First-principles data

PET-OMAD-S (machine-learned potential) predicts that full-Heusler BiAuSr2 has a longitudinal speed of sound in a polycrystal of 2.913 km/s, a transverse speed of sound in a polycrystal of 1.650 km/s and an elastic Debye temperature of 175.5 K.
PBEsol gives MgSbAs (I212121) a longitudinal speed of sound in a polycrystal of 3.347 km/s, a transverse speed of sound in a polycrystal of 1.767 km/s and an elastic Debye temperature of 197.7 K.
SevenNet-0+D3(BJ) (machine-learned potential) gives zinc hexafluorotitanate (ZnTiF6) (Fm-3m) a longitudinal speed of sound in a polycrystal of 6.305 km/s, a transverse speed of sound in a polycrystal of 3.140 km/s and an elastic Debye temperature of 425.1 K.
PBEsol gives Pt2MnSc (I4/mmm) a longitudinal speed of sound in a polycrystal of 4.554 km/s, a transverse speed of sound in a polycrystal of 2.393 km/s and an elastic Debye temperature of 319.2 K.
PET-OMat-S (machine-learned potential) predicts that MgZnCaBa (F-43m) has a longitudinal speed of sound in a polycrystal of 3.183 km/s, a transverse speed of sound in a polycrystal of 1.794 km/s and an elastic Debye temperature of 186.0 K.
PBEsol gives SnGa2ZnSr (Imm2) a longitudinal speed of sound in a polycrystal of 3.672 km/s, a transverse speed of sound in a polycrystal of 1.893 km/s and an elastic Debye temperature of 224.6 K.
PET-OMAD-S (machine-learned potential) gives Si3GeC4 (P-43m) a longitudinal speed of sound in a polycrystal of 10.34 km/s, a transverse speed of sound in a polycrystal of 6.447 km/s and an elastic Debye temperature of 959.5 K.
PBEsol predicts that PtBaP2 (P2/m) has a longitudinal speed of sound in a polycrystal of 4.231 km/s, a transverse speed of sound in a polycrystal of 2.333 km/s and an elastic Debye temperature of 273.5 K.
PET-OMAD-S (machine-learned potential) predicts that RuLaNaH6 (F-43m) has a longitudinal speed of sound in a polycrystal of 4.384 km/s, a transverse speed of sound in a polycrystal of 2.361 km/s and an elastic Debye temperature of 357.3 K.
PBEsol predicts that Ti3Ni3InGa2 (Amm2) has a longitudinal speed of sound in a polycrystal of 5.684 km/s, a transverse speed of sound in a polycrystal of 2.990 km/s and an elastic Debye temperature of 411.6 K.
PBEsol gives VPd2Au (Fmmm) a longitudinal speed of sound in a polycrystal of 4.881 km/s, a transverse speed of sound in a polycrystal of 2.537 km/s and an elastic Debye temperature of 344.9 K.
PBEsol predicts that Ir2PtCuAl2 (C2) has a longitudinal speed of sound in a polycrystal of 5.190 km/s, a transverse speed of sound in a polycrystal of 2.764 km/s and an elastic Debye temperature of 384.0 K.
PBEsol gives AuPdIn (C2/m) a longitudinal speed of sound in a polycrystal of 3.538 km/s, a transverse speed of sound in a polycrystal of 1.161 km/s and an elastic Debye temperature of 152.4 K.
HSE06 predicts that Ta8Al2SiGe (P422) has a longitudinal speed of sound in a polycrystal of 5.327 km/s, a transverse speed of sound in a polycrystal of 3.072 km/s and an elastic Debye temperature of 397.6 K.
r2SCAN gives BaCa8As2P4 (P1) a longitudinal speed of sound in a polycrystal of 5.029 km/s, a transverse speed of sound in a polycrystal of 2.800 km/s and an elastic Debye temperature of 303.0 K.
PET-OMat-S (machine-learned potential) gives GaNiRuSc (F-43m) a longitudinal speed of sound in a polycrystal of 5.549 km/s, a transverse speed of sound in a polycrystal of 2.926 km/s and an elastic Debye temperature of 399.9 K.